DFT results

crystal & space group & theory & result \\
\hline
monoclinic AgLaBaO3 & P21/m, #11 & DFT (r2SCAN) & hole mass (along b) 2.4 m_e; hole mass (at 6° from a) 3.0 m_e; hole mass (at 6° from the normal to the ab plane) 3.7 m_e \\
Y(CH3ON)2(HCO2)3 & C2 & DFT (r2SCAN) & hole mass (at 13° from the normal to the ab plane) 2.6 m_e; hole mass (along b) 8.9 m_e; hole mass (at 13° from a) 12 m_e \\